Computed values

Compound	Symmetry	Case	Method	Result
Cs2KInF4	No. 8	-	DFT-r2SCAN	E_f -2.63 eV/atom
Nb3Al2	P4/mbm	-	DFT-PBEsol	frequency of the lowest Γ-point optical mode (negative values denote imaginary frequencies) 101.9 cm^-1
HfMn4Zn	No. 216	-	PET-OMat-S (machine-learned potential)	bulk modulus B0 146 GPa
Zn2CrO4	No. 15	lattice fixed to that of Zn2WO4	DFT-r2SCAN	orientationally averaged effective hole mass (harmonic average) 2.989 m₀; largest single-site spin moment (m_max) 1.840 μB
Ge4SiC	No. 156	-1% (0001) biaxial strain	DFT-PBEsol	volume per atom 18.2 Å^3/atom
Ir3SiO8	No. 71	lattice fixed to that of Ir3RuO8	DFT-r2SCAN	average nearest-neighbor distance ⟨dNN⟩ 1.900 Å; average nearest-neighbor distance at the 6-coordinate Si site 1.861 Å
MgNiO2	No. 123	-	DFT-r2SCAN	largest single-site spin moment (m_max) 1.700 μB
ordered Cs0.75Na0.25Se	No. 71	-	SevenNet-l3i5 (machine-learned potential)	frequency of the lowest Γ-point optical mode (negative values denote imaginary frequencies) 23.51 cm^-1